DFT results

With HSE06 ΔSCF on r2SCAN+rVV10 geometries, we obtain for a surface Al atom (bonded to H and 3 O; 0.7 Å above the adsorbate-free surface's top heavy atom) beside reacted SiH2I2 (split into SiH (on O), H (on Al) and 2 × I (on Al)) on bare alpha-Al₂O₃ (0001) (surface coverage 0.73 nm⁻²) (remark: its lab check passed, but had no case like this; its calibration, in a metal, may not carry over; other products may be lower) an Al 2p3/2 BE (vs. E_vac of the adsorbate-free surface, one-point calibration to experiment) of 77.65 eV.